Relaxed structures from a DFT study of CHCN adsorbed on Al/Cu-terminated η2-CuAl(001) (axes b < c < a)

They can include metastable forms and reference structures, such as a clean host or a free molecule. Learned potentials proposed many of the starting structures, and made any amorphous part.

A slab (Al60C2Cu55HN), relaxed in rev-vdW-DF2 with the first 80 atoms held:
119
Lattice="11.861 0 0 -5.7262 10.3872 0 0 0 27.5" pbc="T T F"
Al 3.222 1.439 6
Cu 5.719 1.651 6.026
Al -0.295 3.516 6
Cu 2.202 3.728 6.026
Al 8.048 5.594 6
Cu -1.315 5.806 6.026
Al 4.531 7.671 6
Cu 7.028 7.883 6.026
Al 1.013 9.749 6
Cu 3.511 9.961 6.026
Al 8.217 1.863 6.053
Al 4.699 3.94 6.053
Al 1.182 6.018 6.053
Al -2.335 8.095 6.053
Al 6.008 10.173 6.053
Cu 1.074 1.818 7.314
Cu 9.417 3.895 7.314
Cu 5.9 5.973 7.314
Cu 2.382 8.05 7.314
Cu -1.135 10.128 7.314
Cu 10.333 1.429 7.399
Cu 6.815 3.507 7.399
Cu 3.298 5.584 7.399
Cu -0.219 7.662 7.399
Cu -3.737 9.739 7.399
Al 5.745 1.694 8.638
Al 2.228 3.772 8.638
Al -1.29 5.849 8.638
Al 7.054 7.926 8.638
Al 3.536 10.004 8.638
Al 2.954 0.985 8.86
Al -0.563 3.063 8.86
Al 7.78 5.14 8.86
Al 4.263 7.217 8.86
Al 0.745 9.295 8.86
Al 0.163 0.276 9.083
Al 8.507 2.353 9.083
Al 4.989 4.431 9.083
Al 1.472 6.508 9.083
Al -2.046 8.586 9.083
Cu 7.436 0.541 10.321
Cu 3.919 2.618 10.321
Cu 0.401 4.696 10.321
Cu -3.116 6.773 10.321
Cu 5.227 8.851 10.321
Cu 4.834 0.152 10.406
Cu 1.317 2.229 10.406
Cu -2.201 4.307 10.406
Cu 6.143 6.384 10.406
Cu 2.625 8.462 10.406
Al 9.552 0.107 11.668
Cu 0.189 0.319 11.694
Al 2.686 0.531 11.72
Al 6.035 2.185 11.668
Cu 8.532 2.397 11.694
Al -0.832 2.608 11.72
Al 2.517 4.262 11.668
Cu 5.015 4.474 11.694
Al 7.512 4.686 11.72
Al -1 6.34 11.668
Cu 1.497 6.551 11.694
Al 3.995 6.763 11.72
Al -4.518 8.417 11.668
Cu -2.02 8.629 11.694
Al 0.477 8.841 11.72
Cu 7.404 0.486 12.982
Cu 3.886 2.564 12.982
Cu 0.369 4.641 12.982
Cu -3.148 6.718 12.982
Cu 5.195 8.796 12.982
Cu 4.802 0.097 13.067
Cu 1.284 2.175 13.067
Cu -2.233 4.252 13.067
Cu 6.111 6.33 13.067
Cu 2.593 8.407 13.067
Al 0.214 0.362 14.305
Al 8.557 2.44 14.305
Al 5.04 4.517 14.305
Al 1.523 6.595 14.305
Al -1.995 8.672 14.305
Al 5.78 1.769 14.522
Al 2.269 3.835 14.542
Al -1.243 5.903 14.514
Al 7.137 8.006 14.476
Al 3.55 10.059 14.554
Al 2.976 1.027 14.741
Al 0.735 9.347 14.727
Al -0.541 3.097 14.751
Al 7.799 5.198 14.753
Al 4.306 7.265 14.839
Cu -0.315 7.506 16.044
Cu 5.459 9.226 15.988
Cu 10.298 1.239 16.098
Cu 6.735 3.365 16.067
Cu 3.228 5.442 16.108
Cu -2.845 7.185 16.145
Cu -3.856 9.613 16.081
Cu 7.691 0.974 16.164
Cu 4.178 3.048 16.179
Cu 0.671 5.111 16.18
Al 8.938 3.028 17.115
Al 1.894 7.234 17.081
Al -1.644 9.278 17.109
Cu 3.045 1.116 17.23
Cu -0.467 3.172 17.245
Al 5.411 5.136 17.159
Al 6.846 7.528 17.208
Cu 0.823 9.427 17.216
Al 5.518 1.283 17.295
Al 1.968 3.303 17.283
Cu 7.884 5.274 17.252
Al -1.508 5.431 17.285
Al 3.273 9.663 17.405
Al 0.547 0.847 17.513
Cu 4.392 7.395 17.472
C 4.174 8.871 19.036
C 5.259 9.663 19.25
N -5.651 10.386 19.155
H 3.541 8.582 19.879

A slab (Al60C2Cu55HN), relaxed in rev-vdW-DF2 with the first 80 atoms held:
119
Lattice="11.861 0 0 -5.7262 10.3872 0 0 0 27.5" pbc="T T F"
Al 3.222 1.439 6
Cu 5.719 1.651 6.026
Al -0.295 3.516 6
Cu 2.202 3.728 6.026
Al 8.048 5.594 6
Cu -1.315 5.806 6.026
Al 4.531 7.671 6
Cu 7.028 7.883 6.026
Al 1.013 9.749 6
Cu 3.511 9.961 6.026
Al 8.217 1.863 6.053
Al 4.699 3.94 6.053
Al 1.182 6.018 6.053
Al -2.335 8.095 6.053
Al 6.008 10.173 6.053
Cu 1.074 1.818 7.314
Cu 9.417 3.895 7.314
Cu 5.9 5.973 7.314
Cu 2.382 8.05 7.314
Cu -1.135 10.128 7.314
Cu 10.333 1.429 7.399
Cu 6.815 3.507 7.399
Cu 3.298 5.584 7.399
Cu -0.219 7.662 7.399
Cu -3.737 9.739 7.399
Al 5.745 1.694 8.638
Al 2.228 3.772 8.638
Al -1.29 5.849 8.638
Al 7.054 7.926 8.638
Al 3.536 10.004 8.638
Al 2.954 0.985 8.86
Al -0.563 3.063 8.86
Al 7.78 5.14 8.86
Al 4.263 7.217 8.86
Al 0.745 9.295 8.86
Al 0.163 0.276 9.083
Al 8.507 2.353 9.083
Al 4.989 4.431 9.083
Al 1.472 6.508 9.083
Al -2.046 8.586 9.083
Cu 7.436 0.541 10.321
Cu 3.919 2.618 10.321
Cu 0.401 4.696 10.321
Cu -3.116 6.773 10.321
Cu 5.227 8.851 10.321
Cu 4.834 0.152 10.406
Cu 1.317 2.229 10.406
Cu -2.201 4.307 10.406
Cu 6.143 6.384 10.406
Cu 2.625 8.462 10.406
Al 9.552 0.107 11.668
Cu 0.189 0.319 11.694
Al 2.686 0.531 11.72
Al 6.035 2.185 11.668
Cu 8.532 2.397 11.694
Al -0.832 2.608 11.72
Al 2.517 4.262 11.668
Cu 5.015 4.474 11.694
Al 7.512 4.686 11.72
Al -1 6.34 11.668
Cu 1.497 6.551 11.694
Al 3.995 6.763 11.72
Al -4.518 8.417 11.668
Cu -2.02 8.629 11.694
Al 0.477 8.841 11.72
Cu 7.404 0.486 12.982
Cu 3.886 2.564 12.982
Cu 0.369 4.641 12.982
Cu -3.148 6.718 12.982
Cu 5.195 8.796 12.982
Cu 4.802 0.097 13.067
Cu 1.284 2.175 13.067
Cu -2.233 4.252 13.067
Cu 6.111 6.33 13.067
Cu 2.593 8.407 13.067
Al 0.214 0.362 14.305
Al 8.557 2.44 14.305
Al 5.04 4.517 14.305
Al 1.523 6.595 14.305
Al -1.995 8.672 14.305
Al 5.784 1.768 14.529
Al 2.259 3.833 14.53
Al -1.248 5.925 14.535
Al 3.555 10.102 14.51
Al 7.095 7.942 14.563
Al 2.983 1.033 14.682
Al 4.243 7.246 14.705
Al 0.765 9.329 14.747
Al -0.542 3.095 14.782
Al 7.838 5.171 14.76
Cu -3.77 9.613 15.924
Cu 5.431 9.211 15.963
Cu 6.727 3.382 16.084
Cu 3.2 5.436 16.061
Cu -0.347 7.535 16.11
Cu 7.687 0.978 16.166
Cu 10.31 1.223 16.151
Cu 4.174 3.069 16.173
Cu 0.638 5.089 16.187
Cu -2.895 7.239 16.201
Cu 3.017 1.116 17.126
Al 8.927 3.061 17.108
Al 5.417 5.202 17.123
Al 1.864 7.204 17.114
Cu 4.321 7.373 17.199
Cu 0.822 9.441 17.24
Al 5.464 1.25 17.251
Cu -0.468 3.109 17.313
Al 1.946 3.268 17.266
Al -1.532 5.445 17.301
Cu 7.848 5.356 17.273
Al 3.318 9.609 17.271
Al 0.547 0.54 17.548
Al 6.794 7.766 17.51
Al -1.689 9.199 17.469
C -4.957 9.31 18.983
N -2.444 9.072 19.251
C -3.632 9.187 19.321
H 6.145 9.205 19.766

A slab (Al60C2Cu55HN), relaxed in rev-vdW-DF2 with the first 80 atoms held:
119
Lattice="11.861 0 0 -5.7262 10.3872 0 0 0 27.5" pbc="T T F"
Al 3.222 1.439 6
Cu 5.719 1.651 6.026
Al -0.295 3.516 6
Cu 2.202 3.728 6.026
Al 8.048 5.594 6
Cu -1.315 5.806 6.026
Al 4.531 7.671 6
Cu 7.028 7.883 6.026
Al 1.013 9.749 6
Cu 3.511 9.961 6.026
Al 8.217 1.863 6.053
Al 4.699 3.94 6.053
Al 1.182 6.018 6.053
Al -2.335 8.095 6.053
Al 6.008 10.173 6.053
Cu 1.074 1.818 7.314
Cu 9.417 3.895 7.314
Cu 5.9 5.973 7.314
Cu 2.382 8.05 7.314
Cu -1.135 10.128 7.314
Cu 10.333 1.429 7.399
Cu 6.815 3.507 7.399
Cu 3.298 5.584 7.399
Cu -0.219 7.662 7.399
Cu -3.737 9.739 7.399
Al 5.745 1.694 8.638
Al 2.228 3.772 8.638
Al -1.29 5.849 8.638
Al 7.054 7.926 8.638
Al 3.536 10.004 8.638
Al 2.954 0.985 8.86
Al -0.563 3.063 8.86
Al 7.78 5.14 8.86
Al 4.263 7.217 8.86
Al 0.745 9.295 8.86
Al 0.163 0.276 9.083
Al 8.507 2.353 9.083
Al 4.989 4.431 9.083
Al 1.472 6.508 9.083
Al -2.046 8.586 9.083
Cu 7.436 0.541 10.321
Cu 3.919 2.618 10.321
Cu 0.401 4.696 10.321
Cu -3.116 6.773 10.321
Cu 5.227 8.851 10.321
Cu 4.834 0.152 10.406
Cu 1.317 2.229 10.406
Cu -2.201 4.307 10.406
Cu 6.143 6.384 10.406
Cu 2.625 8.462 10.406
Al 9.552 0.107 11.668
Cu 0.189 0.319 11.694
Al 2.686 0.531 11.72
Al 6.035 2.185 11.668
Cu 8.532 2.397 11.694
Al -0.832 2.608 11.72
Al 2.517 4.262 11.668
Cu 5.015 4.474 11.694
Al 7.512 4.686 11.72
Al -1 6.34 11.668
Cu 1.497 6.551 11.694
Al 3.995 6.763 11.72
Al -4.518 8.417 11.668
Cu -2.02 8.629 11.694
Al 0.477 8.841 11.72
Cu 7.404 0.486 12.982
Cu 3.886 2.564 12.982
Cu 0.369 4.641 12.982
Cu -3.148 6.718 12.982
Cu 5.195 8.796 12.982
Cu 4.802 0.097 13.067
Cu 1.284 2.175 13.067
Cu -2.233 4.252 13.067
Cu 6.111 6.33 13.067
Cu 2.593 8.407 13.067
Al 0.214 0.362 14.305
Al 8.557 2.44 14.305
Al 5.04 4.517 14.305
Al 1.523 6.595 14.305
Al -1.995 8.672 14.305
Al 5.794 1.772 14.532
Al 2.271 3.838 14.534
Al -1.249 5.915 14.52
Al 7.111 7.955 14.549
Al 3.539 10.048 14.58
Al 2.989 1.041 14.746
Al 7.832 5.174 14.748
Al 0.737 9.361 14.74
Al -0.533 3.101 14.761
Al 4.277 7.264 14.783
Cu -0.31 7.524 16.044
Cu 5.482 9.23 16.015
Cu -3.806 9.604 16.035
Cu 10.259 1.264 16.109
Cu 6.734 3.385 16.078
Cu 3.22 5.437 16.078
Cu 7.723 0.992 16.219
Cu 4.196 3.065 16.192
Cu 0.657 5.127 16.168
Cu -2.848 7.225 16.185
Al 0.593 0.958 17.128
Al 8.934 3.091 17.119
Al 5.448 5.224 17.126
Al 1.89 7.254 17.059
Al -1.605 9.307 17.114
Cu 3.057 1.14 17.248
Cu 0.875 9.45 17.234
Al 5.534 1.301 17.308
Cu -0.464 3.211 17.265
Al 2.003 3.38 17.301
Cu 7.879 5.333 17.254
Al -1.511 5.474 17.306
Cu 4.33 7.387 17.297
Al 6.964 7.667 17.52
Al 3.374 9.715 17.518
C 4.152 8.716 19.079
N 6.7 8.589 19.203
C 5.492 8.642 19.271
H 3.49 8.326 19.858

A slab (Al60C2Cu55HN), relaxed in rev-vdW-DF2 with the first 80 atoms held:
119
Lattice="11.861 0 0 -5.7262 10.3872 0 0 0 27.5" pbc="T T F"
Al 3.222 1.439 6
Cu 5.719 1.651 6.026
Al -0.295 3.516 6
Cu 2.202 3.728 6.026
Al 8.048 5.594 6
Cu -1.315 5.806 6.026
Al 4.531 7.671 6
Cu 7.028 7.883 6.026
Al 1.013 9.749 6
Cu 3.511 9.961 6.026
Al 8.217 1.863 6.053
Al 4.699 3.94 6.053
Al 1.182 6.018 6.053
Al -2.335 8.095 6.053
Al 6.008 10.173 6.053
Cu 1.074 1.818 7.314
Cu 9.417 3.895 7.314
Cu 5.9 5.973 7.314
Cu 2.382 8.05 7.314
Cu -1.135 10.128 7.314
Cu 10.333 1.429 7.399
Cu 6.815 3.507 7.399
Cu 3.298 5.584 7.399
Cu -0.219 7.662 7.399
Cu -3.737 9.739 7.399
Al 5.745 1.694 8.638
Al 2.228 3.772 8.638
Al -1.29 5.849 8.638
Al 7.054 7.926 8.638
Al 3.536 10.004 8.638
Al 2.954 0.985 8.86
Al -0.563 3.063 8.86
Al 7.78 5.14 8.86
Al 4.263 7.217 8.86
Al 0.745 9.295 8.86
Al 0.163 0.276 9.083
Al 8.507 2.353 9.083
Al 4.989 4.431 9.083
Al 1.472 6.508 9.083
Al -2.046 8.586 9.083
Cu 7.436 0.541 10.321
Cu 3.919 2.618 10.321
Cu 0.401 4.696 10.321
Cu -3.116 6.773 10.321
Cu 5.227 8.851 10.321
Cu 4.834 0.152 10.406
Cu 1.317 2.229 10.406
Cu -2.201 4.307 10.406
Cu 6.143 6.384 10.406
Cu 2.625 8.462 10.406
Al 9.552 0.107 11.668
Cu 0.189 0.319 11.694
Al 2.686 0.531 11.72
Al 6.035 2.185 11.668
Cu 8.532 2.397 11.694
Al -0.832 2.608 11.72
Al 2.517 4.262 11.668
Cu 5.015 4.474 11.694
Al 7.512 4.686 11.72
Al -1 6.34 11.668
Cu 1.497 6.551 11.694
Al 3.995 6.763 11.72
Al -4.518 8.417 11.668
Cu -2.02 8.629 11.694
Al 0.477 8.841 11.72
Cu 7.404 0.486 12.982
Cu 3.886 2.564 12.982
Cu 0.369 4.641 12.982
Cu -3.148 6.718 12.982
Cu 5.195 8.796 12.982
Cu 4.802 0.097 13.067
Cu 1.284 2.175 13.067
Cu -2.233 4.252 13.067
Cu 6.111 6.33 13.067
Cu 2.593 8.407 13.067
Al 0.214 0.362 14.305
Al 8.557 2.44 14.305
Al 5.04 4.517 14.305
Al 1.523 6.595 14.305
Al -1.995 8.672 14.305
Al 5.784 1.776 14.536
Al 7.104 7.996 14.527
Al 3.576 10.067 14.53
Al 2.294 3.788 14.571
Al -1.31 5.879 14.588
Al 3.01 1.001 14.74
Al -0.561 3.065 14.678
Al 0.785 9.364 14.718
Al 7.794 5.218 14.785
Al 4.289 7.26 14.763
Cu -0.285 7.562 15.934
Cu 0.648 5.047 15.956
Cu 10.24 1.283 16.064
Cu 6.749 3.388 16.09
Cu 3.158 5.471 16.094
Cu -3.828 9.595 16.072
Cu 7.693 0.992 16.17
Cu 4.163 3.083 16.211
Cu 5.464 9.278 16.191
Cu -2.792 7.21 16.275
Al 0.599 1.042 17.092
Al 8.972 3.121 17.114
Cu -0.487 3.243 17.135
Al 5.407 5.155 17.121
Al -1.622 9.295 17.115
Cu 3.037 1.154 17.231
Cu 0.813 9.459 17.206
Al 5.507 1.323 17.304
Cu 7.959 5.321 17.308
Cu 4.273 7.348 17.281
Al 6.81 7.533 17.29
Al 3.245 9.556 17.271
Al 1.661 7.101 17.426
Al 2.032 3.459 17.565
Al -1.176 5.668 17.589
N 0.464 6.2 18.768
C 1.108 5.262 19.299
C 1.833 4.195 19.445
H 2.208 3.747 20.361

A slab (Al60C2Cu55HN), relaxed in rev-vdW-DF2 with the first 80 atoms held:
119
Lattice="11.861 0 0 -5.7262 10.3872 0 0 0 27.5" pbc="T T F"
Al 3.222 1.439 6
Cu 5.719 1.651 6.026
Al -0.295 3.516 6
Cu 2.202 3.728 6.026
Al 8.048 5.594 6
Cu -1.315 5.806 6.026
Al 4.531 7.671 6
Cu 7.028 7.883 6.026
Al 1.013 9.749 6
Cu 3.511 9.961 6.026
Al 8.217 1.863 6.053
Al 4.699 3.94 6.053
Al 1.182 6.018 6.053
Al -2.335 8.095 6.053
Al 6.008 10.173 6.053
Cu 1.074 1.818 7.314
Cu 9.417 3.895 7.314
Cu 5.9 5.973 7.314
Cu 2.382 8.05 7.314
Cu -1.135 10.128 7.314
Cu 10.333 1.429 7.399
Cu 6.815 3.507 7.399
Cu 3.298 5.584 7.399
Cu -0.219 7.662 7.399
Cu -3.737 9.739 7.399
Al 5.745 1.694 8.638
Al 2.228 3.772 8.638
Al -1.29 5.849 8.638
Al 7.054 7.926 8.638
Al 3.536 10.004 8.638
Al 2.954 0.985 8.86
Al -0.563 3.063 8.86
Al 7.78 5.14 8.86
Al 4.263 7.217 8.86
Al 0.745 9.295 8.86
Al 0.163 0.276 9.083
Al 8.507 2.353 9.083
Al 4.989 4.431 9.083
Al 1.472 6.508 9.083
Al -2.046 8.586 9.083
Cu 7.436 0.541 10.321
Cu 3.919 2.618 10.321
Cu 0.401 4.696 10.321
Cu -3.116 6.773 10.321
Cu 5.227 8.851 10.321
Cu 4.834 0.152 10.406
Cu 1.317 2.229 10.406
Cu -2.201 4.307 10.406
Cu 6.143 6.384 10.406
Cu 2.625 8.462 10.406
Al 9.552 0.107 11.668
Cu 0.189 0.319 11.694
Al 2.686 0.531 11.72
Al 6.035 2.185 11.668
Cu 8.532 2.397 11.694
Al -0.832 2.608 11.72
Al 2.517 4.262 11.668
Cu 5.015 4.474 11.694
Al 7.512 4.686 11.72
Al -1 6.34 11.668
Cu 1.497 6.551 11.694
Al 3.995 6.763 11.72
Al -4.518 8.417 11.668
Cu -2.02 8.629 11.694
Al 0.477 8.841 11.72
Cu 7.404 0.486 12.982
Cu 3.886 2.564 12.982
Cu 0.369 4.641 12.982
Cu -3.148 6.718 12.982
Cu 5.195 8.796 12.982
Cu 4.802 0.097 13.067
Cu 1.284 2.175 13.067
Cu -2.233 4.252 13.067
Cu 6.111 6.33 13.067
Cu 2.593 8.407 13.067
Al 0.214 0.362 14.305
Al 8.557 2.44 14.305
Al 5.04 4.517 14.305
Al 1.523 6.595 14.305
Al -1.995 8.672 14.305
Al 2.279 3.842 14.527
Al -1.25 5.912 14.53
Al 7.093 8.008 14.536
Al 5.725 1.724 14.588
Al 3.603 10.021 14.571
Al 7.819 5.208 14.718
Al 4.319 7.234 14.74
Al 0.748 9.298 14.679
Al 2.968 1.064 14.786
Al -0.537 3.105 14.762
Cu 6.75 3.406 15.936
Cu 7.684 0.892 15.957
Cu 10.194 1.316 16.093
Cu 3.207 5.441 16.072
Cu -0.312 7.516 16.065
Cu -3.803 9.62 16.09
Cu 0.638 5.123 16.191
Cu -2.859 7.224 16.17
Cu 5.472 9.315 16.21
Cu 4.244 3.055 16.276
Al 0.581 1 17.121
Al 5.414 5.14 17.116
Al 1.908 7.275 17.094
Al -1.579 9.354 17.113
Cu 0.823 9.475 17.136
Cu 7.849 5.304 17.206
Cu 4.347 7.387 17.232
Cu 3.133 1.166 17.309
Cu -0.551 3.193 17.28
Al 1.984 3.378 17.29
Al -1.58 5.401 17.271
Al 6.816 7.555 17.303
Al 8.699 2.947 17.424
Al 5.862 1.514 17.59
Al 3.342 9.693 17.565
N 7.506 2.046 18.767
C 8.154 1.112 19.299
C 8.883 0.048 19.445
H 3.543 9.993 20.36
